Computed values

Crystal	Space group	System	Method	Remark	Result
PrCr₂Al₂₀	Fd-3m, No. 227	-	r2SCAN	-	transport spin polarization (negative if minority spins dominate) -11 %; lowest intraband plasma frequency over all polarization directions 3.04 eV; largest principal value of the plasma frequency tensor 3.04 eV; ρ0λ 23.2 10⁻¹⁶ Ω m²; resistivity × electron MFP, best axis 23.2 10⁻¹⁶ Ω m²; ρ0λ along the worst transport axis 23.2 10⁻¹⁶ Ω m²
NaGdPd₆O₈	Pm-3, No. 200	-	r2SCAN	the magnetic order is undecided	total magnetic moment per atom 0.44 Bohr magnetons per atom
Ag₁₆In₇B₈AsS₃₂	I-4, No. 82	(101) surface	r2SCAN	-	surface energy 0.39 J/m^2
LiGeSbO₅	Cc, No. 9	-	r2SCAN+rVV10	-	average volume per atom 11.9 Å^3/atom
HgBi2	P-3m1	-	r2SCAN+rVV10	-	bulk modulus K 26 GPa
tetragonal CeC2	I4/mmm	-	r2SCAN+rVV10	-	total magnetic moment per atom 0.00 Bohr magnetons per atom
CrBrCl₂	C2/m, No. 12	-	r2SCAN+rVV10	-	E_form -1.42 eV atom⁻¹
jeppeite (K₂Ti₆O₁₃)	C2/m, No. 12	-	HSE06	-	E_form -3.07 eV atom⁻¹
Mg₂CdZn₂S₅	I-4m2, No. 119	-	HSE06	-	computed min. direct gap 3.38 eV; computed energy gap including spin-orbit interaction 3.36 eV
double perovskite Ba₂MgUO₆	-	(210) surface	r2SCAN	-	surface energy 1.05 J/m^2
Mo3Al2C	P4132	(310) surface	LDA	-	surface energy 2.63 J/m^2
K₂₄Ag₇GaF₄₈	P-1, No. 2	-	r2SCAN	the magnetic order is undecided	total magnetic moment per atom 0.07 Bohr magnetons per atom